* Ag3SnCl7 (Cm): r²SCAN+rVV10 m_e* 0.51 m0
* RaSr2Mn2Si4O14 (C2): r²SCAN+U m_e* 6.30 m0
* Cu2CdGeTeS3 (Cm): DFT-r2SCAN m_e* 0.13 m0
* LiBaBS3 (P21/c): DFT-r2SCAN m_e* 0.80 m0
* TmMoO4Br (P-1): DFT-r2SCAN m_e* 2.00 m0
* Sr5CaAl2O8F2 (Fmm2): DFT-r2SCAN m_e* 0.44 m0
* BiMgO3 (R3): DFT-r2SCAN m_e* 1.50 m0
* CaOsBr6 (C2/m): r²SCAN+rVV10 m_e* 11.00 m0
* Fe2TiCl8 (C2/m): r²SCAN+U+rVV10 m_e* 8.80 m0
* Pd2S3 (Pmmn): r²SCAN+rVV10 m_e* 1.20 m0
* CsFeUN3 (P21/m): DFT-r2SCAN m_e* 13.00 m0
* K4GaCl5 (I4/m): r²SCAN+rVV10 m_e* 0.68 m0
* Tl2PrBiS4 (P2/m): r²SCAN+rVV10 m_e* 0.26 m0
* CeAgH2Br8 (P-1): r²SCAN+rVV10 m_e* 2.80 m0
* Sr2Ti6O11N2 (Cm): DFT-r2SCAN m_e* 2.30 m0
* Fr5AgO2Se (P4/mmm): r²SCAN+rVV10 m_e* 0.45 m0
* C11H13NO4 (P-1): r²SCAN+rVV10 m_e* 4.20 m0
* K3LaSb2O6 (P-3m1): DFT-r2SCAN m_e* 1.00 m0
* CsPdHBr6 (P-1): r²SCAN+rVV10 m_e* 0.58 m0
* Sr2CrSbO6 (C2/m): r²SCAN+U m_e* 0.73 m0
* Cs2Ac2NpSe6 (C2/m): r²SCAN+rVV10 m_e* 13.00 m0
* RbLiHfF6 (P-31c): DFT-r2SCAN m_e* 0.63 m0
* Sr2CuO2(CO3) (I-42m): DFT-r2SCAN m_e* 0.94 m0
* V2AtBr5 (C2): r²SCAN+U+rVV10 m_e* 16.00 m0